| Formula | Functional | Remark | Energy change on exchange with a surface atom [eV] |
|---|---|---|---|
| a single W adatom on Mo(110) with Pb in a quarter of its top layer | r2SCAN+rVV10 | the adatom is metastable, as it's lower once it enters or rearranges the surface; the added element's arrangement is assumed | -2.642 |
| isolated Cu adatom on a monolayer of Pd grown pseudomorphically on Cu(100) | r2SCAN+rVV10 | the adatom is partly embedded, or the surface buckles under it; probably depends on the cell's size; the added element's arrangement is assumed | 0.410 |
| single Mo adatom on the Al_0.75Mg_0.25 top layer of Al(111) | r2SCAN+rVV10 | the adatom is metastable, as it's lower once it enters or rearranges the surface; functionals disagree on its spin; the added element's arrangement is assumed | -2.443 |
| Zr/Ir(100) (single adatom) | r2SCAN+rVV10 | - | 0.349 |